Calculated properties

r2SCAN-D4//ωB97X-D3(BJ) gives the gas-phase silylation reaction BCl3 + SiH4 → BCl2SiH3 + HCl (remark: not checked against measurements) an activation enthalpy at 298 K relative to the separated reactants on the singlet surface of 161.2 kJ/mol.

PBE0-D3(BJ)//ωB97X-D3(BJ) predicts that the gas-phase addition of SiH2Cl2 to MoO2F2 to form MoO(SiH2ClO)ClF2 (remark: not checked against measurements) has an activation enthalpy at 298 K relative to the separated reactants on the singlet surface of 49.4 kJ/mol.

ωB97M-V//PBE0-D3(BJ) predicts that the gas-phase reaction TiCl3(NHiPr) → TiHCl3 + HN=CMe2 (remark: not checked against measurements; the saddle lies below the separated products) has a one-step enthalpy of the transition state relative to the reactants at 298 K of 167.3 kJ/mol, a ΔG‡ (298 K, 1 bar), one step of 169 kJ/mol, a ΔG‡ (500 K, 1 bar), one step of 169 kJ/mol and a ΔG‡ (700 K, 1 bar), one step of 170 kJ/mol.

PW6B95-D3(BJ)//ωB97X-D3(BJ) gives the gas-phase protolysis RhCl3 + HI → RhCl2I + HCl (remark: the same calculation in ωB97M-V missed its lab check on activation energies; a ground state's spin is unsure) an activation enthalpy at 298 K relative to the separated reactants on the singlet surface of -46.6 kJ/mol.

PBE0-D3(BJ) gives the gas-phase reaction IrCp(C2H4)2 + NH3 → Ir(NH2)(C2H4)2 + CpH (remark: not checked against measurements; the saddle lies below the separated products; the barrier from the reactants' complex may be much higher) a ΔH‡ (298 K), one step, relative to separated reactants of 143.2 kJ/mol and an activation entropy ΔS‡ at 298 K and 1 bar, elementary step, referenced to the isolated reactants of -169 J/(mol K).

r2SCAN-D4//PBE0-D3(BJ) predicts that the gas-phase reaction MoO(OtBu)4 → MoO(OH)(OtBu)3 + Me2C=CH2 (remark: not checked against measurements) has a one-step enthalpy of the transition state relative to the reactants at 298 K of 165.1 kJ/mol.

PW6B95-D3(BJ)//ωB97X-D3(BJ) gives the gas-phase reaction SiCl3(CH2CH2CH3) + cyclo[CH2SiH2CH2SiH2] → SiCl2(CH2CH2CH3)(CH2SiH2CH2SiH2Cl) (second reactant: a molecular model of a carbosilane ring of two Si; surface modeled: a low-k organosilicate) (remark: not checked against measurements) an activation enthalpy at 298 K relative to the separated reactants on the singlet surface of 158.5 kJ/mol.

ωB97M-V//PBE0-D3(BJ) gives the gas-phase reaction Sc(OEt)3 + NH3 → Sc(NH2)(OEt)2 + EtOH (remark: not checked against measurements; the saddle lies below the separated products; the reactants first form a complex; the barrier from the reactants' complex may be much higher) a ΔH‡ (298 K), one step, relative to separated reactants of -26.3 kJ/mol, a single-step activation free energy from separated reactants at 298 K and 1 bar of 24 kJ/mol, a single-step activation free energy from separated reactants at 500 K and 1 bar of 59 kJ/mol and a single-step activation free energy from separated reactants at 700 K and 1 bar of 94 kJ/mol.

PW6B95-D3(BJ)//ωB97X-D3(BJ) gives the gas-phase reaction Al(CH3)3 + SiH(OSiH3)3 → AlH(CH3)2 + Si(CH3)(OSiH3)3 (second reactant: a molecular model of a hydride; surface modeled: silica) (remark: not checked against measurements) an activation enthalpy at 298 K relative to the separated reactants on the singlet surface of 63.9 kJ/mol.

ωB97M(2)//PBE0-D3(BJ) gives the gas-phase reaction AlMe2Cl + H2O → AlMeCl(OH) + CH4 (remark: not checked against measurements; the reactants first form a complex; the barrier from the reactants' complex may be much higher) a ΔH‡ (298 K), one step, relative to separated reactants of -8.0 kJ/mol.

CCSD(T)//ωB97X-D3(BJ) predicts that the protonolysis reaction SiH2Cl2(g) + H2O2(g) → SiH2ClOOH(g) + HCl(g) (remark: the same calculation in ωB97M-V missed its lab check on activation energies; part of the path wasn't followed, so the barrier may be higher) has an activation enthalpy at 298 K relative to the separated reactants on the singlet surface of 71.2 kJ/mol.

ωB97M-V//PBE0-D3(BJ) gives the gas-phase reaction SrCp2 + H2O → SrCp(OH) + CpH (remark: not checked against measurements; the saddle lies below the separated products; the barrier from the reactants' complex may be much higher) a ΔH‡ (298 K), one step, relative to separated reactants of 19.9 kJ/mol, a single-step activation free energy from separated reactants at 298 K and 1 bar of 63 kJ/mol, a single-step activation free energy from separated reactants at 500 K and 1 bar of 93 kJ/mol and a single-step activation free energy from separated reactants at 700 K and 1 bar of 122 kJ/mol.

PW6B95-D3(BJ)//ωB97X-D3(BJ) predicts that the gas-phase reaction HfCl4 + Si(NH2)4 → Hf(NH2)Cl3 + SiCl(NH2)3 (second reactant: a molecular model of an amino group; surface modeled: silicon nitride) (remark: not checked against measurements; the saddle lies below the separated products; another of the model's groups binds in the highest saddle, which may lie too low) has an activation enthalpy at 298 K relative to the separated reactants on the singlet surface of -30.5 kJ/mol.

ωB97M-V//ωB97X-D3(BJ) predicts that the gas-phase reaction Hf(N(CH3)2)3Cp + HOSiH2OSiH2OH → Hf(OSiH2OSiH2OH)(N(CH3)2)3 + CpH (path: proton relay through the neighboring OH; second reactant: a molecular model of a pair of neighbouring silanols; surface modeled: silica) (remark: not checked against measurements; the direct proton transfer may be lower) has an activation enthalpy at 298 K relative to the separated reactants on the singlet surface of 80.5 kJ/mol.

CCSD(T)//PBE0-D3(BJ) predicts that the gas-phase reaction Ti(nBu)Cl3 → TiHCl3 + C4H8 (C4H8: 1-butene) (remark: not checked against measurements; the saddle lies below the separated products) has a one-step enthalpy of the transition state relative to the reactants at 298 K of 124.5 kJ/mol.

CCSD(T)//PBE0-D3(BJ) predicts that the gas-phase reaction MoO(NMe2)4 → Mo(O)H(NMe2)3 + MeN=CH2 (remark: not checked against measurements) has a one-step enthalpy of the transition state relative to the reactants at 298 K of 167.8 kJ/mol.